Simulation summary

Rb2HCl (space group #166)
functional: r2SCAN+rVV10
CBM effective mass: 0.51 mₑ

Ta2RuPt (space group I4/mmm)
functional: r²SCAN
imaginary part of the interband dielectric function at 0.5 eV: 88
imaginary part of the interband dielectric function at 0.75 eV: 52
imaginary part of the interband dielectric function at 1 eV: 27
imaginary part of the interband dielectric function at 1.25 eV: 15
imaginary part of the interband dielectric function at 1.5 eV: 14
imaginary part of the interband dielectric function at 2 eV: 22

intermetallic LaY3 (space group #166)
functional: r²SCAN
relative change in magnetic moment per unit volumetric strain, (dM/M)/(dV/V): 1.11
inverse volume compressibility: 34.7 GPa

intermetallic LaCoAg (space group #51)
functional: r²SCAN
heat of formation: -0.10 eV atom⁻¹